DFT results

## cubic InAuSn (No. 216)
PBEsol results
wavenumber of the lowest-lying optical phonon at the Brillouin zone centre (negative if imaginary): 114.1 1/cm
electron mean free path at room temperature: 11.51 nm

## orthorhombic Au4AgSn3 (No. 25), +1% uniaxial strain along [001]
PBEsol+D3(BJ) results
theoretical bandgap: 0.0 eV

## Ta3NbPt (Cm)
r²SCAN+SOC results
DOS within ~0.4 eV of EF: 0.804 states/eV per atom

## wurtzite HgTe (No. 186)
LDA results
remark: doubtful: it includes the strain energy of another functional's geometry
enthalpy of formation: -0.2 eV atom⁻¹
measured: HgTe (cubic, F-43m): formation enthalpy -32.2 kJ/mol, or -0.167 eV/atom (298 K)

## cubic CsVF3 (No. 221)
r²SCAN+D3(BJ) results
electron band mass: 1.52 m0

## rhombohedral LuAuO2 (No. 166)
MACE-MPA-0 (machine-learned potential) results
C44: 21.39 GPa
polycrystalline Poisson's ratio ν (Hill average): 0.357

## orthorhombic BeZnSeTe (No. 25), +2.4% uniaxial strain along [001]
PBEsol results
remark: without LO-TO splitting
ω_max(Γ): 488 1/cm

## MnHgS2 (Pmc21)
PBEsol results
remark: not the ground state
magnetic moment per atom: 1.2 μ_B/atom

## Ag2CuSn (Imm2)
HSE12s results
DOS within ~0.2 eV of EF: 0.194 states/eV per atom
Fermi-surface average of vF: 11.48 10⁵ m/s

## tetragonal Fe4HfSi3 (No. 123)
HSE06 results
remark: doubtful
theoretical minimum vertical band gap: 0.741 eV

## GaAl3N3As (Cm), at 6 GPa
LAK results
DOS within ~0.2 eV of EF: 0.051 states/eV per atom

## Cd3STe2 (P63mc)
PBEsol results
wavenumber of the lowest-lying optical phonon at the Brillouin zone centre (negative if imaginary): 18.27 1/cm
average κL at room temperature: 3.032 W/mK
phonon thermal conductivity perpendicular to the c-axis at room temperature: 3.200 W/mK
c-axis lattice thermal conductivity at room temperature: 2.695 W/mK
isotopically pure lattice thermal conductivity κ_pure at room temperature, averaged over x, y and z: 3.064 W/mK

## orthorhombic Hg3ZnSTe3 (No. 38)
Stillinger-Weber (force field) results
cell volume per atom: 30 Å³ per atom

## RhPt2Sn (P4/mmm)
PET-OMat-S (machine-learned potential) results
cell volume per atom: 16 Å³ per atom

## Mn2CoAl (F-43m)
MACE-MPA-0 (machine-learned potential) results
cell volume per atom: 12 Å³ per atom

## monoclinic HfGeO4 (No. 12)
PBEsol results
incompressibility: 150 GPa
measured: HfGeO4 (I41/a): bulk modulus 242 GPa

## cubic BaSrSn (No. 216)
PET-OMAD-S (machine-learned potential) results
polycrystalline longitudinal sound velocity: 3.104 km s⁻¹
aggregate shear-wave velocity VS: 1.700 km s⁻¹
elastic Debye temperature θD: 159.5 K

## orthorhombic AlSnCu (No. 46)
optB86b-vdW results
theoretical bandgap: 0.0 eV

## HfTaNbC2 (Imm2), +2% biaxial strain in the (001) plane
r²SCAN results
longest Ta–neighbour distance in the first coordination sphere: 2.227 Å
strain perpendicular to the (001) plane: -1.319 %

## hexagonal HfMoSe2Te2 (No. 187)
rVV10 results
lattice parameter a: 3.596 Å
c: 13.77 Å
density: 7.405 g/cc
average nearest-neighbor distance ⟨dNN⟩: 2.755 Å

## GeB2Se4 (I422)
LDA results
cell volume per atom: 18 Å³ per atom

## tetragonal B2NSb (No. 122)
HSE06 results
theoretical bandgap: 1.9 eV

## tetragonal Fr2K2OI2 (No. 139)
PBEsol results
cell volume per atom: 40 Å³ per atom

## cubic TiRh3 (No. 221), -3% uniaxial strain along [111]
HSE06 results
remark: without LO-TO splitting
ω_max(Γ): 261 1/cm